With HSE, we obtain for the (10-1) surface of C16H6O8Zn2 in C2/c (ending in O over CO and H, from the bulk band edges) an E_vac − E_CBM of 4.8 eV. With r²SCAN, we obtain for a CaLaPdZn(011) slab in No. 38 (outermost layer La, subsurface Ca and, on the other side, outermost layer Zn, subsurface Pd) an averaged surface energy E_surf of 0.92 J/m2 and an azimuthally averaged mean surface stress (tensile > 0) of 0.3 N/m.